Cd_{Ni} in NiSi (nickel monosilicide) (Pnma) (element-rich limits at μi = μi(pure element) or where a vacancy formation energy reaches zero, other compounds neglected) was studied in PBEsol on r2SCAN geometries (remark: not checked against measurements), where its solution energy of Cd under Ni-rich conditions, relative to bulk Cd equals 3.51 eV and its solution energy of Cd under Si-rich conditions, relative to bulk Cd equals 2.33 eV.
Within RPBE on r2SCAN geometries, Na_{Al} in NbAl3 (niobium trialuminide) (I4/mmm) (energetically preferred site among the inequivalent ones) (remark: not checked against measurements) is found to have a Na impurity formation energy, referenced to bulk Na and bulk Al of 2.55 eV.